DFT results

formula; case; functional; remark; thermodynamic charge-state transition energy (+1/-1) from the valence band top of In0.5Ga0.5As [eV]
near-interfacial arsenic vacancy in the Al2O3/In0.5Ga0.5As(110) system; 5.0 Å into the In0.5Ga0.5As from interface 1, the upper (110) face of In0.5Ga0.5As against Al2O3, at a site bonded to 2 Ga + 2 In; TASK; "one site in one model; includes a wider rearrangement of the stack; the same calculation in HSE06 missed its lab check"; 0.24